[r2SCAN] Cr7Nb6(10-11) (#166), 4.2-Å-thick slab: average nearest-neighbour interatomic distance = 2.322 Å, film thickness t from the outermost nuclear positions = 3.445 Å, closest atom–atom distance = 2.128 Å